Within r2SCAN+rVV10, a free-standing (100) slab of monoclinic (P21/c) ZrO₂ with 6 cation layers (2 added O (peroxo) per side per 28 Å² cell) (remark: not checked against measurements) is found to have a γ_surf (mean of both faces, relative to the crystal and free O2 at 0 K) of 2.20 J/m2, a total energy referenced to the bulk monoclinic (P21/c) crystal and isolated O₂ molecules at T = 0 K of 634.8 meV per cation, an adsorption energy per O atom as peroxide, relative to the bare film and O₂ (negative if favorable) of 0.218 eV, an absolute vacuum-level difference between the two surfaces of 0.01 eV and a change in ionization potential relative to the bare film (from the bulk VBM, averaged over both surfaces) of 1.34 eV.
Within r2SCAN+rVV10, a freestanding (110)-oriented HfO₂ thin film 4 cation layers thick, cut from the ferroelectric orthorhombic Pca2_1 phase (without surface passivation, polar axis along [001]) (remark: not checked against measurements) is found to have a γ_surf (mean of both faces) of 1.99 J/m2, a total energy relative to the bulk m-phase (P21/c) of 1175.9 meV per cation, a ΔE_bulk of the parent phase relative to the m-phase (P21/c) of 44.8 meV per cation and an absolute vacuum-level difference between the two surfaces of 0.00 eV.
a free-standing (001) film of 8 cation layers cut from polar orthorhombic (Pca21) Hf0.5Zr0.5O2 (polar axis c, Hf and Zr in alternate planes, with 1 × (F⁻ added on the positive face and O replaced by F on the negative face) per 26 Å² cell) was studied in one-shot HSE06 on r2SCAN+rVV10 orbitals and geometries (remark: not checked against measurements), where its γ_surf (mean of both faces, relative to the crystal and free HF and H2O at 0 K) equals 1.00 J/m2, its relative energy (references: monoclinic P21/c bulk, free HF and free H₂O, 0 K) equals 274.0 meV per cation and its ΔE_bulk of the parent phase relative to the m-phase (P21/c) equals 66.7 meV per cation.